Calculated properties

Task: estimate the r2SCAN result for a (001)-oriented surface of rubidium sodium oxide RbNaO [#129].
Answer: ionization potential 1.62 eV

Task: estimate the r2SCAN result for a (21-34)-oriented surface of holmium scandium oxide Ho<sub>3</sub>ScO<sub>6</sub> [#148] (remark: 4f levels left out).
Answer: ionization potential 4.98 eV